When the reaction Ir(MeCp)(cod)* → Ir(cyclo[CCH2CH2CHCHCH2CH2CH])(MeCp)* + H* on Ir(211) precovered with 5.5 H per nm² (1.82 nm² cell, cod: 1,5-cyclooctadiene) is calculated with r2SCAN+rVV10//rev-vdW-DF2 (remark: the same calculation in rev-vdW-DF2 missed its lab check on clean surfaces' barriers; the barrier may be far too high, as the path may not begin at the reactant's lowest pose; it binds differently on the clean surface), the ETS(covered) − ETS(clean), both relative to the gas phase is 1.59 eV.